DFT results

silver subfluoride (Ag2F), neutral V_Ag center, silver-rich, 27 atoms/cell; PBEsol; defect formation energy: 0.70 eV
diamond-cubic Ge, neutral Ge_i center, vs. pure elements, 32 atoms/cell; PBE (remark: doubtful: it includes the strain energy of another functional's geometry); defect formation energy: 3.98 eV
rhombohedral Ca3SiO5 in R3m, neutral V_O center (site 5 of 9), vs. pure elements, 27 atoms/cell; PBE+rVV10L (remark: doubtful: it includes the strain energy of another functional's geometry); defect formation energy: 5.71 eV
SnSi2Ge3 in P3m1, neutral V_Sn center, vs. pure elements, 24 atoms/cell; MS2 (remark: doubtful: it includes the strain energy of another functional's geometry); defect formation energy: 2.53 eV
hexagonal InN, neutral O_i center, indium-rich, 36 atoms/cell; MACE-MPA-0+D3(BJ) (machine-learned potential); defect formation energy: 0.41 eV
Cd2SSe in Pm, neutral V_Cd center (site 2 of 8), vs. pure elements, 32 atoms/cell; PET-OMat-S (machine-learned potential); defect formation energy: 3.61 eV
Co2PtPdSi4 in Pm, neutral Co vacancy (next to 2 Co, 2 Pt and 6 Si), 32-atom cell, from the pure elements; PBEsol; defect formation energy: 2.18 eV
NbWTe4 in P-6m2, neutral Te vacancy (next to 3 Nb), 24-atom cell, from the pure elements; PBEsol (remark: doubtful: it includes the strain energy of another functional's geometry); defect formation energy: 2.02 eV
CaCuP in P63/mmc, neutral V_P center, vs. pure elements, 24 atoms/cell; LDA (remark: doubtful: it includes the strain energy of another functional's geometry); defect formation energy: 3.95 eV
rock-salt PbSe in Fm-3m, neutral H_i center, selenium-rich, 32 atoms/cell; SevenNet-l3i5 (machine-learned potential); defect formation energy: 1.04 eV
LiCoSc2 in Fm-3m, neutral Sc_Li center, vs. pure elements, 32 atoms/cell; PBEsol; defect formation energy: 0.83 eV
2H-SiGe, neutral V_Ge center, germanium-rich, 36 atoms/cell; PET-MAD-S 1.6 (machine-learned potential); defect formation energy: 3.85 eV